r²SCAN gives the neutral V$_{Sc}$ defect in scandium titanium zinc nitride (Sc$_2$TiZnN) [P4/mmm, No. 123] (supercell size: 30 atoms, reference: pure elements) an E$_{form}$ of 3.29 eV.
PBEsol predicts that intermetallic Ag$_4$Al$_5$ [C2/m, No. 12] has a density of states within about 0.4 eV of the Fermi energy of 0.313 states/eV per atom.
r²SCAN gives ordered ZrIn$_{0.5}$Al$_{0.375}$Ga$_{0.125}$ [I4/mmm, No. 139] a formation energy of -0.49 eV/atom.
r²SCAN gives intermetallic V$_2$In(100) surface [I4/mmm, No. 139] (film thickness 7.9 Å) a density of states within about 0.2 eV of the Fermi energy of 1.127 states/eV per atom.
optB88-vdW gives zirconium niobium ruthenium carbide (ZrNbRuC) [P$\bar{6}$m2, No. 187] a density of states within about 0.4 eV of the Fermi energy of 0.635 states/eV per atom.
LAK predicts that the Ge$_{Si}$ defect (next to 2 Pd, 2 Si and 4 Ti) in zirconium titanium palladium silicide (ZrTi$_2$PdSi$_4$) [Pm, No. 6] (25% Ge doping) has a density of states within about 0.4 eV of the Fermi energy of 0.447 states/eV per atom.
PBEsol predicts that the neutral As$_{i}$ defect in ordered Ga$_{0.75}$Al$_{0.25}$P$_{0.5}$As$_{0.5}$ [Amm2, No. 38] (calculated in a cell of 32 atoms) (remark: doubtful: the moment doesn't fit the electron count, so bands are partly filled on this k-mesh) has a total spin magnetic moment of the cell of 0.778 μB and a largest on-site spin moment of 0.130 μB.
MACE-MPA-0 (machine-learned potential) gives the Zr$_{Hf}$ defect in intermetallic MgHf$_2$Ni$_9$ [P4/mmm, No. 123] (1-in-8 replacement) an energy of substitution of 0.38 eV.